Computed values

orthorhombic Tl2PdSr (space group Cmcm, orthorhombic) was studied in r2SCAN meta-GGA, where its interband imaginary permittivity ε″ at 3 eV equals 11 and its interband imaginary permittivity ε″ at 5 eV equals 3.6.

Within r2SCAN meta-GGA, W2Cr3Fe (space group R-3m) is found to have a net spin moment of 0.54 Bohr magnetons per atom.

monoclinic Sc2TbLi3Se6 (space group C2/m, monoclinic) was studied in r2SCAN meta-GGA, where its valence-band hole effective mass at an angle of 3° to the reciprocal axis c* equals 0.70 m0, its mh* (∥ b) equals 0.82 m0 and its hole band mass in a direction inclined at 3° to [100] equals 0.85 m0.

Within r2SCAN meta-GGA, tetragonal Ir5Ru4 (space group I4/mmm, tetragonal) is found to have a real part of the dielectric function at 633 nm of -25 and an ε″(633 nm) of 43.

orthorhombic AlGaCu2 (space group Pmmn, orthorhombic) was studied in r2SCAN meta-GGA, where its magnitude of the Ga quadrupole coupling constant equals 8.84 MHz, its highest pure quadrupole resonance frequency of gallium equals 4.92 MHz, its Al-site Vzz equals 0.90 ×10²¹ V/m², its (Vxx − Vyy)/Vzz at the Al site equals 0.27, its magnitude of the Al quadrupole coupling constant equals 3.20 MHz and its highest pure quadrupole resonance frequency of aluminum equals 0.947 MHz.

Within r2SCAN meta-GGA, tetragonal RaLi2P2 (space group I4/mmm, tetragonal) is found to have an average electron effective mass of 0.46 m0.

Within r2SCAN+rVV10, orthorhombic Ag3Dy2RbTe5 (space group Cmcm, orthorhombic) is found to have an a-axis electron effective mass of 0.23 m0, an electron effective mass along c of 1.2 m0 and an electron effective mass along b of 1.5 m0.

Within r2SCAN+rVV10 shifted to the HSE06 gap, triclinic C17H17N3 (space group P-1, triclinic) is found to have a zero-frequency electronic refractive index of 1.79, an ε_inf of 3.19, a refractive index at a wavelength of 589 nm of 1.83, a long-wavelength birefringence of 0.247, a 589 nm birefringence of 0.279 and a constringence of 22.

Within r2SCAN meta-GGA, Au4Sn5Bi (space group Immm) is found to have an Au 5d electron count per atom (filled states) of 9.6, a centroid of the occupied Au 5d PDOS (EF = 0) of -5.10 eV, a Sn 5s electron count per atom (filled states) of 1.7, a centroid of the occupied Sn 5s PDOS (EF = 0) of -6.96 eV, a Sn 5p electron count per atom (filled states) of 2.5 and a centroid of the occupied Sn 5p PDOS (EF = 0) of -3.27 eV.

Within HSE06 hybrid DFT, orthorhombic Ag3TeF8 (space group C222, orthorhombic) is found to have a calculated direct band gap of 0.37 eV.

Ag4SF2 (space group P2/m) was studied in r2SCAN meta-GGA, where its interband imaginary permittivity ε″ at 3 eV equals 5.2 and its interband imaginary permittivity ε″ at 5 eV equals 3.3.

Within r2SCAN meta-GGA, NbAuIn2 (space group P4/mmm) is found to have an In 5p electron count per atom (filled states) of 2.1 and a centroid of the occupied In 5p PDOS (EF = 0) of -4.10 eV.